First-principles data

Nb6VPt (I4/mmm), neutral V vacancy, 32-atom cell
functional: r²SCAN
average outward relaxation of the first-neighbor shell around the defect: -0.025 Å
largest displacement of a host atom: 0.033 Å

MoTiS2Te2 (P-6m2)
functional: GGA-PBEsol
DOS within ~0.4 eV of EF: 0.591 states/eV per atom
maximum local spin moment: 0.000 μB